Simulation summary

[r²SCAN] AgCaGeY in F4̄3m, no. 216: wavelength at the reflectance minimum = 620 nm, dip reflectance = 43 %
[r²SCAN+rVV10] ordered Sr₀.₅Ca₀.₅ZnBi₂ in I4mm, no. 107: wavelength at the reflectance minimum = 710 nm, dip reflectance = 34 %
[r²SCAN] Ni₄Zn₅ in I4/mmm, no. 139: wavelength at the reflectance minimum = 400 nm, dip reflectance = 43 %
[r²SCAN] AgSSe in P2/m, no. 10: wavelength at the reflectance minimum = 460 nm, dip reflectance = 13 %
[r²SCAN] SnYb in P4/mmm, no. 123: wavelength at the reflectance minimum = 410 nm, dip reflectance = 49 %
[r²SCAN] AlCu₂Y₄Zn in R3̄m, no. 166: wavelength at the reflectance minimum = 420 nm, dip reflectance = 41 %
[r²SCAN] SrAgO2 in P4/mmm: wavelength at the reflectance minimum = 500 nm, dip reflectance = 12 %
[r²SCAN] Cu₆Zn₅ in Immm, no. 71: wavelength at the reflectance minimum = 440 nm, dip reflectance = 53 %